First-principles data

compound  symmetry  system  method  theoretical minimum vertical band gap [eV]
YAlN2  P3m1  in the InAlN2 lattice  GGA-PBE  2.399